First-principles data

ScLiSeTe (P3m1, No. 156); PET-MAD-S 1.6 (machine-learned potential); second-order elastic constant C44: 4.41 GPa; Poisson's ratio ν_H in the Hill approximation: 0.346
Mg2CaPAs (P3m1, No. 156); PET-OMat-S (machine-learned potential); second-order elastic constant C44: 40.58 GPa; Poisson's ratio ν_H in the Hill approximation: 0.208; longitudinal acoustic velocity (polycrystalline average): 6.002 km s⁻¹; speed of sound (shear waves, polycrystal): 3.643 km s⁻¹; θ_D from elastic constants: 422.9 K
Mn2BaNAs (I4mm, No. 107); SevenNet-0 (machine-learned potential); second-order elastic constant C44: 13.03 GPa; Poisson's ratio ν_H in the Hill approximation: 0.350; longitudinal acoustic velocity (polycrystalline average): 4.146 km s⁻¹; speed of sound (shear waves, polycrystal): 1.993 km s⁻¹; θ_D from elastic constants: 259.1 K
LiPbP (P4/nmm); PET-OMAD-S+D3(BJ) (machine-learned potential); second-order elastic constant C44: 4.01 GPa; Poisson's ratio ν_H in the Hill approximation: 0.376; longitudinal acoustic velocity (polycrystalline average): 3.220 km s⁻¹; speed of sound (shear waves, polycrystal): 1.436 km s⁻¹; θ_D from elastic constants: 181.1 K
Ga2V4CN (P-3m1, No. 164); PBEsol; second-order elastic constant C44: 153.6 GPa; Poisson's ratio ν_H in the Hill approximation: 0.231; longitudinal acoustic velocity (polycrystalline average): 7.361 km s⁻¹; speed of sound (shear waves, polycrystal): 4.354 km s⁻¹; θ_D from elastic constants: 637.0 K
ordered HfSiTe0.5Se0.5 (P4mm, No. 99); PET-MAD-S 1.6 (machine-learned potential); second-order elastic constant C44: 43.04 GPa; Poisson's ratio ν_H in the Hill approximation: 0.159; longitudinal acoustic velocity (polycrystalline average): 3.782 km s⁻¹; speed of sound (shear waves, polycrystal): 2.409 km s⁻¹; θ_D from elastic constants: 287.2 K
NiIr4 (R-3m, No. 166); PET-OMat-S (machine-learned potential); second-order elastic constant C44: 157.6 GPa; Poisson's ratio ν_H in the Hill approximation: 0.252; longitudinal acoustic velocity (polycrystalline average): 5.231 km s⁻¹; speed of sound (shear waves, polycrystal): 3.011 km s⁻¹; θ_D from elastic constants: 414.1 K
Al3BN2P2 (P-4m2, No. 115); PET-OMAD-S (machine-learned potential); second-order elastic constant C44: 105.3 GPa; Poisson's ratio ν_H in the Hill approximation: 0.286; empirically estimated Vickers hardness: 11.00 GPa; longitudinal acoustic velocity (polycrystalline average): 9.088 km s⁻¹; speed of sound (shear waves, polycrystal): 4.974 km s⁻¹; θ_D from elastic constants: 705.8 K
IrNi3Ta2 (R-3m, No. 166); HSE06; second-order elastic constant C44: 114.6 GPa; Poisson's ratio ν_H in the Hill approximation: 0.319; longitudinal acoustic velocity (polycrystalline average): 5.193 km s⁻¹; speed of sound (shear waves, polycrystal): 2.676 km s⁻¹; θ_D from elastic constants: 375.6 K
ZnCd2S2Te (P3m1, No. 156); PBEsol; second-order elastic constant C44: 15.64 GPa; Poisson's ratio ν_H in the Hill approximation: 0.355; longitudinal acoustic velocity (polycrystalline average): 3.876 km s⁻¹; speed of sound (shear waves, polycrystal): 1.837 km s⁻¹; θ_D from elastic constants: 208.2 K
InTi2TaB (P4/mmm, No. 123); PET-OMat-S (machine-learned potential); second-order elastic constant C44: 52.52 GPa; Poisson's ratio ν_H in the Hill approximation: 0.283; longitudinal acoustic velocity (polycrystalline average): 5.431 km s⁻¹; speed of sound (shear waves, polycrystal): 2.987 km s⁻¹; θ_D from elastic constants: 389.6 K
Ag3Au2Mg3 (P-62m, No. 189); SevenNet-0 (machine-learned potential); second-order elastic constant C44: 20.27 GPa; Poisson's ratio ν_H in the Hill approximation: 0.369; longitudinal acoustic velocity (polycrystalline average): 3.295 km s⁻¹; speed of sound (shear waves, polycrystal): 1.501 km s⁻¹; θ_D from elastic constants: 188.7 K
SrSnTeO6 (P312); PET-OMAD-S (machine-learned potential); second-order elastic constant C44: 38.56 GPa; Poisson's ratio ν_H in the Hill approximation: 0.292; longitudinal acoustic velocity (polycrystalline average): 5.252 km s⁻¹; speed of sound (shear waves, polycrystal): 2.847 km s⁻¹; θ_D from elastic constants: 384.7 K
Hf4AlN4 (I4/m, No. 87); PET-OMat-S (machine-learned potential); second-order elastic constant C44: 83.94 GPa; Poisson's ratio ν_H in the Hill approximation: 0.328; longitudinal acoustic velocity (polycrystalline average): 4.821 km s⁻¹; speed of sound (shear waves, polycrystal): 2.439 km s⁻¹; θ_D from elastic constants: 350.7 K
Au2NaCl3 (I4/mmm, No. 139); PET-OMat-S (machine-learned potential) (remark: doubtful: it relaxed to a cell whose proportions differ from the given one's by over 8%); second-order elastic constant C44: 1.04 GPa; Poisson's ratio ν_H in the Hill approximation: 0.328
Hg7S2Se3Te2 (R3m); PET-OMAD-S (machine-learned potential); second-order elastic constant C44: 11.06 GPa; Poisson's ratio ν_H in the Hill approximation: 0.380; longitudinal acoustic velocity (polycrystalline average): 2.847 km s⁻¹; speed of sound (shear waves, polycrystal): 1.251 km s⁻¹; θ_D from elastic constants: 136.3 K
BiLaO2I2 (P4mm, No. 99); PET-OMAD-S (machine-learned potential); second-order elastic constant C44: 1.37 GPa; Poisson's ratio ν_H in the Hill approximation: 0.259; longitudinal acoustic velocity (polycrystalline average): 2.506 km s⁻¹; speed of sound (shear waves, polycrystal): 1.428 km s⁻¹; θ_D from elastic constants: 160.4 K
CuIr2Ta (P4/mmm, No. 123); SevenNet-l3i5 (machine-learned potential); second-order elastic constant C44: 89.84 GPa; Poisson's ratio ν_H in the Hill approximation: 0.373; longitudinal acoustic velocity (polycrystalline average): 4.652 km s⁻¹; speed of sound (shear waves, polycrystal): 2.092 km s⁻¹; θ_D from elastic constants: 286.4 K
TaHfVC3 (P-3m1, No. 164); PET-OMAD-S (machine-learned potential); second-order elastic constant C44: 208.9 GPa; Poisson's ratio ν_H in the Hill approximation: 0.230; longitudinal acoustic velocity (polycrystalline average): 6.647 km s⁻¹; speed of sound (shear waves, polycrystal): 3.938 km s⁻¹; θ_D from elastic constants: 591.3 K
ordered Ba0.5Sr0.5CaOTe (P3m1, No. 156); MACE-MPA-0 (machine-learned potential); second-order elastic constant C44: 22.43 GPa; Poisson's ratio ν_H in the Hill approximation: 0.314; longitudinal acoustic velocity (polycrystalline average): 3.674 km s⁻¹; speed of sound (shear waves, polycrystal): 1.913 km s⁻¹; θ_D from elastic constants: 204.6 K
K2CsAsO4 (I-42m, No. 121); MACE-MPA-0 (machine-learned potential); second-order elastic constant C44: 11.78 GPa; Poisson's ratio ν_H in the Hill approximation: 0.358; longitudinal acoustic velocity (polycrystalline average): 3.601 km s⁻¹; speed of sound (shear waves, polycrystal): 1.693 km s⁻¹; θ_D from elastic constants: 204.5 K
Lu4Ba3O9 (R32, No. 155); SevenNet-l3i5 (machine-learned potential); second-order elastic constant C44: 43.11 GPa; Poisson's ratio ν_H in the Hill approximation: 0.277; longitudinal acoustic velocity (polycrystalline average): 4.785 km s⁻¹; speed of sound (shear waves, polycrystal): 2.657 km s⁻¹; θ_D from elastic constants: 346.8 K
Al7P2As5 (R3m, No. 160); PET-OMAD-S (machine-learned potential); second-order elastic constant C44: 32.76 GPa; Poisson's ratio ν_H in the Hill approximation: 0.276; empirically estimated Vickers hardness: 5.678 GPa; longitudinal acoustic velocity (polycrystalline average): 6.029 km s⁻¹; speed of sound (shear waves, polycrystal): 3.352 km s⁻¹; θ_D from elastic constants: 395.6 K
Sr3STe2 (I4/mmm, No. 139); PET-MAD-S 1.6 (machine-learned potential); second-order elastic constant C44: 18.24 GPa; Poisson's ratio ν_H in the Hill approximation: 0.234; longitudinal acoustic velocity (polycrystalline average): 4.013 km s⁻¹; speed of sound (shear waves, polycrystal): 2.366 km s⁻¹; θ_D from elastic constants: 240.5 K